r²SCAN with HSE06 band edges predicts that Co on the Si site (CoSi) in 2H-silicon carbide in P6₃mc, #186 (defect formation energy minimized over growth conditions) has a ΔE_f(q = +1) with the Fermi energy at the VBM of 2.70 eV, a ΔE_f(q = 0) with the Fermi energy at the VBM of 3.94 eV, a ΔE_f(q = -1) with the Fermi energy at the VBM of 5.59 eV and a ΔE_f(q = -2) with the Fermi energy at the VBM of 7.69 eV. r²SCAN with HSE06 band edges predicts that Mg on the Na site (MgNa) in Na₂HfSi₂O₇ in P1̄, #2 (2i site at (0.26, 0.15, 0.51), under the growth conditions most favorable for the defect) (remark: further charges may be stable) has a ΔE_f(q = +1) with the Fermi energy at the VBM of -3.00 eV and a ΔE_f(q = -1) with the Fermi energy at the VBM of 9.73 eV. r²SCAN with HSE06 band edges predicts that Cl on O's site in LiPrO2 in P21/c (site 4e at 0.07 0.63 0.8, in the growth that favours it most) (remark: further charges may be stable) has a ΔE_f(q = +1) with the Fermi energy at the VBM of -2.45 eV. r²SCAN with HSE06 band edges predicts that interstitial F (Fᵢ) in silver tetrafluoroaurate in I4/mcm, #140 (defect formation energy minimized over growth conditions) has a ΔE_f(q = 0) with the Fermi energy at the VBM of 0.33 eV and a ΔE_f(q = -1) with the Fermi energy at the VBM of 1.84 eV. r²SCAN+rVV10 with HSE06 band edges gives a Se monovacancy (VSe) in ordered GeSe₀.₅S₀.₅ in Pmc2₁, #26 (defect formation energy minimized over growth conditions) a ΔE_f(q = +2) with the Fermi energy at the VBM of 0.96 eV, a ΔE_f(q = +1) with the Fermi energy at the VBM of 1.34 eV and a ΔE_f(q = 0) with the Fermi energy at the VBM of 1.73 eV. r²SCAN with HSE06 band edges predicts that interstitial Mg (Mgᵢ) in Mg₅CdS₆ in C2/m, #12 (defect formation energy minimized over growth conditions) (remark: further charges may be stable) has a ΔE_f(q = +2) with the Fermi energy at the VBM of -0.12 eV. r²SCAN with HSE06 band edges predicts that interstitial H (Hᵢ) in Sr₂Sn in Pnma, #62 (defect formation energy minimized over growth conditions) (remark: further charges may be stable) has a ΔE_f(q = +1) with the Fermi energy at the VBM of 0.83 eV and a ΔE_f(q = -1) with the Fermi energy at the VBM of 0.92 eV. r²SCAN+rVV10 with HSE06 band edges predicts that Br on the Se site (BrSe) in CsTeSe₃ in P2₁/c, #14 (Wyckoff site 4e at 0.35, 0.01, 0.71, growth conditions giving the lowest defect formation energy) (remark: further charges may be stable) has a ΔE_f(q = +1) with the Fermi energy at the VBM of 0.75 eV and a ΔE_f(q = -1) with the Fermi energy at the VBM of 1.46 eV. r²SCAN with HSE06 band edges gives interstitial H in KCuZrSe3 in Cmcm (in the growth that favours it most) a ΔE_f(q = +1) with the Fermi energy at the VBM of 1.22 eV and a ΔE_f(q = -1) with the Fermi energy at the VBM of 2.52 eV. r²SCAN with HSE06 band edges predicts that La on Sr's site in Sr3Ta6Si4O26 in P-62m (in the growth that favours it most) (remark: further charges may be stable) has a ΔE_f(q = +1) with the Fermi energy at the VBM of -3.92 eV. r²SCAN+rVV10 with HSE06 band edges gives I on the Te site (ITe) in InGeTe₃ in R3̄, #148 (defect formation energy minimized over growth conditions) a ΔE_f(q = +1) with the Fermi energy at the VBM of 0.18 eV, a ΔE_f(q = 0) with the Fermi energy at the VBM of 1.32 eV and a ΔE_f(q = -1) with the Fermi energy at the VBM of 2.51 eV. r²SCAN+rVV10 with HSE06 band edges gives P on the Se site (PSe) in monoclinic arsenic(III) selenide in P2₁/c, #14 (Wyckoff site 4e at 0.13, 0.62, 0.6, growth conditions giving the lowest defect formation energy) (remark: further charges may be stable) a ΔE_f(q = +1) with the Fermi energy at the VBM of 0.28 eV, a ΔE_f(q = 0) with the Fermi energy at the VBM of 1.17 eV and a ΔE_f(q = -1) with the Fermi energy at the VBM of 1.96 eV.